Simulation summary

When Mg on Si's site next to interstitial C in 4H-SiC [P63mc] (4H polytype, charge 0, C1 symmetry, local vibrational mode: the highest of 2, mainly a stretch of C-C) is calculated with DFT-r2SCAN (remark: the structure may be metastable in r2SCAN), the harmonic vibrational frequency is 1959 1/cm, the harmonic wavenumber ν̃ with the defect's carbon-12 atom replaced by carbon-13 is 1925 1/cm and the harmonic frequency with one ¹²C atom 1.24 Å from the defect's C replaced by ¹³C is 1917 1/cm. When interstitial O in a stack of orthorhombic Hf0.5Zr0.5O2 between TiN(111) electrodes (1.4 Å from the electrode's outer plane at interface 1, 6.3×10¹³ per cm²) is calculated with LAK (remark: one site in one model; not checked against measurements), the formation energy at the Fermi energy of the electrode, using the O$_{2}$ molecule as the chemical potential reference is -5.84 eV. When a Ga atom (bonded to 4 O; 3.79 Å from the defect) at interstitial H (charge -1; as H on metal; nearest metals In at 1.8 Å, In at 2.0 Å, Ga at 2.1 Å, In at 2.6 Å and In at 3.5 Å) in amorphous In-Ga-Zn oxide (In:Ga:Zn = 4:2:3) is calculated with DFT-r2SCAN (remark: such values missed their lab check; a learned potential made the glass; usually not the lowest form at this charge; the sign means little, as η is near 1), the ⁷¹Ga quadrupolar coupling constant C_Q is -11.1 MHz and the asymmetry parameter of the nuclear quadrupole interaction is 0.94. We ran PBEsol ΔSCF on r2SCAN+rVV10 geometries on an F atom (in C2HF3O2; bonded to C; one of 3 alike) of reacted CF3COOH (inserted into a surface Si-Si bond) on Si(100)-(2×1), with one H on each dimer atom (coverage 0.85 per nm²) (remark: not checked against measurements; other products may be lower) and found that its E$_{B}$(F 1s) − E$_{B}$(F 1s, F bonded to C in CF$_{3}$COOH gas) is -1.87 eV. When a Cd substitutional on Si (CdSi) in beta-silicon nitride (M$_{tot}$ = 1 μ_B at q = -1, M$_{tot}$ = 0 μ_B at q = -2) is calculated with HISS (remark: from an extrapolated curve; such barriers missed their lab check, and real ones can be far lower), the classical hole trapping barrier from configuration-coordinate potential energy curves, defect charge -2 before capture is 0.43 eV. We ran optB88-vdW//rev-vdW-DF2 on the reaction AlH* → Al* + H* on Al-terminated θ-CuAl2(001) (remark: this method puts whole depositions too far uphill) and found that its ΔE of reaction with adsorbates at infinite separation is 0.00 eV. When randomly placed Al vacancies in PtAl [P213] (6.2 per 100 lattice sites, or 12% of the Al sites) is calculated with DFT-PBEsol, the Fermi-level DOS per atom is 0.37 states/(eV atom). We ran r2SCAN on r2SCAN+rVV10 geometries on a substrate-free HfO$_{2}$ film 2 cation layers thick, cut parallel to the (010) plane of the monoclinic P21/c crystal (nothing adsorbed on either face) (remark: not checked against measurements; it may have no barrier to the lower form; only metastable) and found that its surface energy σ (mean of both faces) is 2.35 J/m2, its total energy relative to the bulk m-phase (P21/c) is 1929.8 meV per cation and its absolute difference in E$_{vac}$ between the top and bottom surfaces is 0.01 eV. We ran B3LYP-D4/C-PCM with 12 explicit outer waters on aqueous C7H5N2⁻ (singlet; ligand, in any protonation state: benzimidazole) and found that its mean count of donated hydrogen bonds to outer-sphere water is 0.0 and its mean H-bond count with outer waters (solute as acceptor) is 4. We ran DFT-HSE06 on polar orthorhombic Hf$_{0.5}$Zr$_{0.5}$O$_{2}$ with both Ge substitution (6.25% of cation sites) and uncompensated O-site vacancies (1.56% of O sites) (fully relaxed, single Hf$_{15}$Zr$_{15}$Ge$_{2}$O$_{63}$ SQS) (remark: not checked against measurements) and found that its calculated band gap (counting any defect levels) is 3.84 eV. We ran HSE06-D3(BJ)//r2SCAN+rVV10 on the reaction AsH3 → AsH2* + H* on bare Si0.5Ge0.5(100), with buckled dimers (p(2×2)) (1.22 nm² cell) (remark: r2SCAN+rVV10 missed its lab check on barriers; a lower path may exist; one random arrangement of the alloy) and found that its barrier height measured from the adsorbed state is 0.39 eV and its transition-state energy relative to the separated reactants is -0.77 eV. We ran DFT-HSE06 on an O atom (bonded to 1 Si at 1.66 Å and 2 Hf at 2.06 to 2.32 Å; 2.9 Å from the defect's centre; 0.2 Å into the amorphous SiO2 from the interface) at interstitial O (charge -2; 0.6 Å into the amorphous SiO2 from the interface) in a stack of orthorhombic HfO$_{2}$(100) film on an amorphous SiO$_{2}$ substrate (remark: one small model of the interface) and found that its oxygen partial atomic charge (IAO scheme, ground state) is -0.82 e.